Simulation summary

tetragonal Zr2LaKO6 in I-42m, no. 121, +4.5% isotropic strain within the (100) plane by DFT (PBEsol) → directional harmonic mean hole mass ⟨1/m_h*⟩⁻¹ 1.361 m0, energy difference ΔE with respect to the unstrained lattice 44.74 meV atom⁻¹, mean in-plane stress σ_∥ (positive = tensile) 10.93 GPa
monoclinic TiSiO4 in P2, no. 3, uniaxial strain ε = -1.2% along [010] by PBEsol+U (remark: doubtful) → directional harmonic mean hole mass ⟨1/m_h*⟩⁻¹ 2.198 m0
monoclinic SnSi3O8 in C2, no. 5 by DFT (PBE) (remark: doubtful) → directional harmonic mean hole mass ⟨1/m_h*⟩⁻¹ 4.787 m0
Y3Sc2GaN6 in P3m1, +1.6% biaxial strain in the (11-20) plane by GLLB-SC → directional harmonic mean hole mass ⟨1/m_h*⟩⁻¹ 0.757 m0